First-principles data

formula & system & method & remark & result \\
\hline
O₂Si≡Si• centre near the SiO$_2$/Si(110) interface & 1.4 Å into the amorphous SiO2 from interface 1, total charge 0, reaction: Si• + H2 → Si-H + H & r2SCAN & one path at one site in one model; the released atom ends up bonded, not free; the same calculation in HSE06 missed its lab check & E$_a$,fwd 0.82 eV; barrier height for the reverse reaction 0.78 eV; total-energy change from initial to final state 0.04 eV \\
interfacial Si dangling bond (C₃ back-bonds) at nitrided SiO$_2$ on polar 4H-SiC & 0.7 Å into the 4H-SiC from interface 1, the Si face, (0001), of 4H-SiC against nitrided SiO2, total charge +1, reaction: Si-H + H on an anion → bare Si + H2 & r2SCAN & one path at one site in one model; the same calculation in HSE06 missed its lab check & E$_a$,fwd 1.08 eV; barrier height for the reverse reaction 0.08 eV; total-energy change from initial to final state 1.00 eV \\
a Si dangling bond (backed by two O and one Ge) near the interface of SiO2 on Ge(001) & 1.1 Å into the amorphous SiO2 from interface 2, total charge 0, reaction: Si• + HF → Si-F + H & LC-ωPBE & one path at one site in one model; the released atom ends up bonded, not free; not checked against measurements & E$_a$,fwd 0.41 eV \\
SiO$_2$ on Si$_{0.5}$Ge$_{0.5}$(001) coherently strained to Si & Si dangling bond (backed by two Si and one Ge, a model of the Pb1 centre) near the interface, 1.0 Å into the Si0.5Ge0.5 from interface 1, total charge 0, reaction: Si• + H2 → Si-H + H & r²SCAN+rVV10 & one path at one site in one model; the same calculation in HSE06 missed its lab check & E$_a$,fwd 1.22 eV; barrier height for the reverse reaction 0.08 eV; total-energy change from initial to final state 1.14 eV \\
N dangling bond bonded to two Si, close to the interface of Si$_3$N$_4$ on (001) Si & 1.6 Å into the amorphous Si3N4 from interface 1, total charge 0, reaction: N-H + H′2 → N-H′ + HH′ & HISS & one path at one site in one model; an end point may not be fully relaxed; more than one step, with one saddle converged; not checked against measurements & E$_a$,fwd 2.46 eV; barrier height for the reverse reaction 2.46 eV \\
near-interfacial V_O in an amorphous Al$_2$O$_3$/SiO$_2$ bilayer, both layers amorphous & 0.6 Å into the amorphous Al2O3 from interface 1, total charge +2, reaction: H in the O vacancy + H on a nearby anion → the vacancy + H2 & r2SCAN & one path at one site in one model; the H2 is bound to the site; not checked against measurements & E$_a$,fwd 0.94 eV; barrier height for the reverse reaction 0.15 eV; total-energy change from initial to final state 0.79 eV \\
an O vacancy near the interface of amorphous SiO2 on amorphous InGaZnO4 (model 2) & 1.8 Å into the amorphous SiO2 from interface 1, total charge 0, reaction: Si-Si + NH3 → Si-NH2 + H-Si & r²SCAN+rVV10 & one path at one site in one model; may include a change elsewhere in the stack; more than one step, with one saddle converged; not checked against measurements & E$_a$,fwd 0.49 eV; barrier height for the reverse reaction 2.63 eV \\
near-interfacial V_O in an amorphous Al$_2$O$_3$/InGaZnO$_4$ bilayer, both layers amorphous & 6.6 Å into the amorphous InGaZnO4 from interface 2, total charge +1, reaction: H in the O vacancy → the vacancy + H on a nearby anion & HISS & one path at one site in one model; not checked against measurements & E$_a$,fwd 1.95 eV; barrier height for the reverse reaction 1.51 eV; total-energy change from initial to final state 0.43 eV \\
a regular O atom near the interface of amorphous HfO2 on amorphous In3GaZn2O8 & 1.7 Å into the amorphous In3GaZn2O8 from interface 1, total charge +1, reaction: O-H → H on another O, sought towards the channel's middle & HSE06 & one path at one site in one model; not checked against measurements & E$_a$,fwd 0.78 eV \\
Si dangling bond back-bonded to two O atoms and one Si atom near the SiO$_2$/Si$_{0.75}$Ge$_{0.25}$(110) interface (Si$_{0.75}$Ge$_{0.25}$ strained to Si) & 1.4 Å into the amorphous SiO2 from interface 1, total charge 0, reaction: Si• + HF → Si-F + H & LC-ωPBE & one path at one site in one model; not checked against measurements & E$_a$,fwd 0.81 eV; barrier height for the reverse reaction 1.88 eV; total-energy change from initial to final state -1.07 eV \\
non-defect Si–Si bond near the interface of Si(001) covered by Si$_4$O$_5$N$_2$ & 0.1 Å into the amorphous Si4O5N2 from interface 2, total charge 0, reaction: among the atoms of Si-Si + H2O, a step that breaks Si-Si and O-H and forms Si-H, Si-O and Si-H & HSE06 & one path at one site in one model; a more direct path may be much lower; not checked against measurements & E$_a$,fwd 2.17 eV; barrier height for the reverse reaction 0.65 eV \\
near-interfacial V_O in an amorphous HfO$_2$/In$_2$O$_3$ bilayer, both layers amorphous & 6.5 Å into the amorphous In2O3 from interface 2, total charge 0, reaction: the O vacancy + H2 → 2 H on its cations & r2SCAN & one path at one site in one model; not checked against measurements & E$_a$,fwd 0.46 eV; barrier height for the reverse reaction 0.77 eV; total-energy change from initial to final state -0.30 eV \\